Computed values

GaIn2ScN4 (010) (space group Cm), film thickness 8.0 Å by PBEsol => surface energy 1.9 J/m²
Ge3N4, (0001) thin film, thickness ~8 Å, As replacing the outermost N atoms by HSE06 => ionization energy 6.3 eV
GeO (space group Imm2), sheet, 1 layer by r²SCAN+rVV10 => hole mass (harmonic mean over directions) 2.989 m_e
Pd3Zn2Al2 (space group R-3m), (0001) surface, 13.6 Å film by r²SCAN => mean distance to the nearest neighbour 2.528 Å, distance between the film's outermost nuclei 11.90 Å, shortest distance between two atoms 2.483 Å
CuPdHfSi2 (space group I-4m2) by r²SCAN => density of states within about 0.2 eV of the Fermi level 0.252 states/eV per atom
Mg2SSe (space group Pmmn), (010) surface, 10.6 Å film by PBEsol => surface energy 0.4 J/m²
Cu3Au (110) (space group Pmmm), film thickness 6.4 Å by PBEsol (remark: doubtful) => density of states within about 0.2 eV of the Fermi level 0.340 states/eV per atom
Ag2YLa (space group Fm-3m) by PET-MAD-S 1.6 (machine-learned potential) (remark: without LO-TO splitting) => highest zone-center phonon 120 cm⁻¹
GeBiTe3 (space group P-31m) by r²SCAN+D3(BJ) => density 6.474 g/cm³, mean distance to the nearest neighbour 2.670 Å, lattice constant a 7.356 Å, lattice constant c 7.273 Å, mean distance from Ge to its 4 nearest neighbours 2.546 Å
In2B2PAs3 (010) (space group Cm), film thickness 9.3 Å by HSE12s => ionization energy 4.6 eV
Cs2AgIrCl6 (space group Fm-3m), neutral Cs vacancy, 30-atom cell by PBEsol => net spin moment of the cell 1 μB, largest spin moment on one atom 0.241 μB
GaInSb2 (space group R3m), Pb_In (site 2 of 2), sublattice concentration 1/8 by PBEsol => density of states within about 0.4 eV of the Fermi level 0.138 states/eV per atom
TaW5Mo4 (space group P4/mmm), (110) surface, 4.5 Å film by rev-vdW-DF2 => work function 4.9 eV
AlMo5 (space group C2/m) by HSE06 => volume 15 Å³ per atom
WNb2HfN4 (11-20) (space group P-6m2), film thickness 5.9 Å by HSE06 => density of states within about 0.2 eV of the Fermi level 0.380 states/eV per atom
HgMg3Se4 (space group Pmn2_1) by HSE06 => computed widest gap near the Fermi level 2.529 eV, computed gap between filled and empty levels 2.529 eV
orthorhombic Al6Mn, In_Mn, sublattice concentration 1/4 by PBEsol => density of states within about 0.4 eV of the Fermi level 0.418 states/eV per atom
GaRh4Sc3 (space group R-3m), Al_Ga, sublattice concentration 1/4 by r²SCAN => lattice constant a 4.457 Å, lattice constant c 21.84 Å, mean distance from the doped site to its 8 nearest neighbours 2.708 Å, change in volume per atom 0.015 %
ZnBeTe2 (space group Pna2_1) by PBEsol => formation energy -0.4 eV per atom
Sn4Au3Sr2Ge (space group C222) by HSE06 => density of states within about 0.4 eV of the Fermi level 0.295 states/eV per atom
AsNbO4 (space group P-1) by rVV10 => lowest optical phonon at the zone centre (negative if imaginary) 121.5 cm⁻¹
Cd6Zn4Se2Te5S3 (space group Pm) by PBEsol => volume 28 Å³ per atom
HSbS2 (space group P-1), neutral V_Sb, 32-atom supercell, referenced to the pure elements by PET-OMat-S+D3(BJ) (machine-learned potential) => formation energy 2.7 eV
Zn2Cd2Se3Te (space group Pm) by vdW-DF2 (remark: doubtful: it includes the strain energy of another functional's geometry) => formation energy -0.6 eV per atom
PbCs2F6 (11-20) (space group P-3m1), film thickness 6.4 Å by HSEsol => ionization energy 9.2 eV
InZnHf2 (110) (space group P4/mmm), film thickness 10.7 Å by MS-PBEl => density of states within about 0.2 eV of the Fermi level 1.002 states/eV per atom
Al3Pd2Nb (101) (space group P4/mmm), film thickness 5.6 Å by r²SCAN+SOC => work function 4.5 eV
Cr23C6 (space group Fm-3m), Cl substituting for C, 1 in 6 by r²SCAN => substitution energy 3.5 eV
NiPtFe2 (100) (space group I4/mmm), film thickness 7.3 Å by r²SCAN => magnetic moment 1.8 μB per atom
HfSn2S4Se2 (space group C2/m) by LDA (remark: doubtful: the gap is so narrow that the bands may be inverted) => hole mass (harmonic mean over directions) 0.305 m_e
Sn5Ge5Si6 (space group P3m1), Sb_Ge (site 5 of 5), sublattice concentration 1/15 by LDA (remark: doubtful: it includes the strain energy of another functional's geometry) => substitution energy 0.6 eV
Sn2Zn2Ag4S2Te5I (space group P1), intermediate pair by MS0 (remark: doubtful: it includes the strain energy of another functional's geometry) => interaction energy of the pair (negative for attraction) -0.185 eV